Computed values

## a single H adatom on monolayer h-BN
r2SCAN+rVV10 results
nearest B neighbor distance at the minimum-energy binding site: 2.61 Å
height h at the preferred adsorption site, above the top atom of the clean surface: 2.60 Å
Bader charge in the most favourable adsorption site: 0.00 e
unsigned Hirshfeld spin moment of the adatom in its ground-state adsorption site: 0.89 μB